Simulation summary

HSE06 with spin-orbit coupling where it matters, averaged at 300 K, over all directions run on rock-salt SrTe [Fm-3m] finished: avg. mh* at the HSE06 level = 0.52 m₀
HSE06 with spin-orbit coupling where it matters, averaged at 300 K, over all directions run on BeGeAs2 [#122], carriers: holes finished: avg. mh* at the HSE06 level = 0.35 m₀
HSE06 with spin-orbit coupling where it matters, averaged at 300 K, over all directions run on spinel CdAl2S4 [#227] finished: avg. mh* at the HSE06 level = 0.97 m₀
HSE06 with spin-orbit coupling where it matters, averaged at 300 K, over all directions run on mercury aluminum telluride (HgAl2Te4) [#82] finished: avg. mh* at the HSE06 level = 0.58 m₀
HSE06 with spin-orbit coupling where it matters, averaged at 300 K run on CdSnI4 [P2/m], carriers: holes finished: avg. mh* at the HSE06 level = 1.02 m₀
HSE06 with spin-orbit coupling where it matters, averaged at 300 K, over all directions run on SbAsSe3 [#62] finished: avg. mh* at the HSE06 level = 0.47 m₀
HSE06 with spin-orbit coupling where it matters, averaged at 300 K, over all directions run on AgIn2AsS2 [#119] finished: avg. mh* at the HSE06 level = 0.67 m₀
HSE06 with spin-orbit coupling where it matters, averaged at 300 K, over all directions run on alpha-AgSbS2 [C2/c] finished: avg. mh* at the HSE06 level = 1.17 m₀
HSE06 with spin-orbit coupling where it matters, averaged at 300 K, over all directions run on barium hafnium titanium oxide (Ba4Hf3TiO12) [#123], carriers: holes finished: avg. mh* at the HSE06 level = 2.73 m₀
HSE06 with spin-orbit coupling where it matters, averaged at 300 K, over all directions run on AgAl3As2Te2 [#115] finished: avg. mh* at the HSE06 level = 0.65 m₀
HSE06 with spin-orbit coupling where it matters, averaged at 300 K run on scandium indium telluride (ScInTe3) [#160] finished: avg. mh* at the HSE06 level = 0.36 m₀
HSE06 with spin-orbit coupling where it matters, averaged at 300 K run on Ga3PSe3 [Pmn21] finished: avg. mh* at the HSE06 level = 0.77 m₀
HSE06 with spin-orbit coupling where it matters, averaged at 300 K, over all directions run on calcium silver indium selenide (CaAgInSe3) [#8] finished: avg. mh* at the HSE06 level = 0.76 m₀
HSE06 with spin-orbit coupling where it matters, averaged at 300 K, over all directions run on chalcopyrite AgGaS2 [#122] finished: avg. mh* at the HSE06 level = 0.90 m₀
HSE06 with spin-orbit coupling where it matters, averaged at 300 K run on Ba2P2Se6 [#14] finished: avg. mh* at the HSE06 level = 1.87 m₀
HSE06 with spin-orbit coupling where it matters, averaged at 300 K, over all directions run on Ca2GeS4 [#62] finished: avg. mh* at the HSE06 level = 1.89 m₀
HSE06 with spin-orbit coupling where it matters, averaged at 300 K, over all directions run on HgSnAs2 [I-42d] finished: avg. mh* at the HSE06 level = 0.29 m₀
HSE06 with spin-orbit coupling where it matters, averaged at 300 K, over all directions run on BeZnSi2P4 [#82] finished: avg. mh* at the HSE06 level = 0.53 m₀
HSE06 with spin-orbit coupling where it matters, averaged at 300 K, over all directions run on gallium bismuth phosphide (Ga2BiP) [#122], carriers: holes finished: avg. mh* at the HSE06 level = 0.265 m₀
HSE06 with spin-orbit coupling where it matters, averaged at 300 K, over all directions run on titanium oxide (Ti8O13) [#2], carriers: holes (remark: without spin-orbit coupling) finished: avg. mh* at the HSE06 level = 3.67 m₀
HSE06 with spin-orbit coupling where it matters, averaged at 300 K, over all directions run on tin tungsten oxide (Sn3WO6) [#15], carriers: holes finished: avg. mh* at the HSE06 level = 1.87 m₀
HSE06 with spin-orbit coupling where it matters, averaged at 300 K, over all directions run on rubidium beryllium phosphide (Rb4BeP2) [#166] finished: avg. mh* at the HSE06 level = 2.56 m₀
HSE06 with spin-orbit coupling where it matters, averaged at 300 K, over all directions run on GaGeTe [#166] finished: avg. mh* at the HSE06 level = 0.22 m₀
HSE06 with spin-orbit coupling where it matters, averaged at 300 K, over all directions run on zinc beryllium telluride (ZnBeTe2) [#122] finished: avg. mh* at the HSE06 level = 0.43 m₀